With HSE06, we obtain for SrCaCdGa (space group F-43m) an average volume per atom of 29.1 Å³ per atom. With r2SCAN+D3(BJ), we obtain for SnTiS₄ (space group P3m1, #156) (-3% equibiaxial strain in (0001)) an average volume per atom of 20.4 Å³ per atom. Calculations on Lu₃YB₄ (space group Cm, #8) with PBEsol yield a polycrystalline P-wave velocity of 4.345 km s⁻¹, a polycrystalline shear wave velocity of 2.675 km s⁻¹ and a Debye temperature from elastic constants of 345.6 K. With SevenNet-l3i5 (machine-learned potential), we obtain for PbSn₂O₆ (space group Cm, #8) a compression modulus of 98 GPa. With r2SCAN, we obtain for Nb3Ti2Mo (space group Amm2) (on the lattice of Nb3W2Mo) an electronic density of states near the Fermi level (within about 0.2 eV) of 1.510 states/eV per atom, a direction-averaged Drude plasma frequency of 5.276 eV and a bulk resistivity × MFP, directional mean of 6.326 10⁻¹⁶ Ω m². With r2SCAN+D3(BJ), we obtain for HfSn2S6 (space group P-3m1) (on the lattice of HfSn2Se6) a frequency of the lowest Γ-point optical mode (negative values denote imaginary frequencies) of 11.51 cm^-1. With PBEsol, we obtain for Sc₃YC₂Se₂ (space group P3m1, #156) (cell parameters taken from YSc₃C₂S₂) (remark: doubtful) an electron-phonon resistivity at 300 K of 43.4 μΩ·cm. With LDA, we obtain for 1T-titanium(IV) sulfide (space group P3̄m1, #164) (strained +3.38% in shear between [112̄0] and [11̄00]) a frequency of the lowest Γ-point optical mode (negative values denote imaginary frequencies) of 192.4 cm^-1. With rVV10, we obtain for ZrSn2S4Se2 (space group Cm) (+1.5% biaxial strain in the (010) plane, other dimensions held) a calculated Eg of 0.21 eV. With r2SCAN, we obtain for LaBa₃O₄ (space group I4/mmm, #139) an electronic density of states near the Fermi level (within about 0.2 eV) of 0.234 states/eV per atom. With PET-OMat-S (machine-learned potential), we obtain for GaHg₂CuS₄ (space group I4̄2m, #121) an elastic stiffness c44 of 31.89 GPa, a Poisson's ratio (Voigt–Reuss–Hill average) of 0.324, a polycrystalline P-wave velocity of 3.854 km s⁻¹, a polycrystalline shear wave velocity of 1.965 km s⁻¹ and a Debye temperature from elastic constants of 231.3 K. With PBEsol, we obtain for Ga₃AlCaO₇ (space group P1, #1) (ε_[010] = +1%, uniaxial) (remark: without LO-TO splitting) a highest optical phonon frequency at Γ of 852 cm^-1.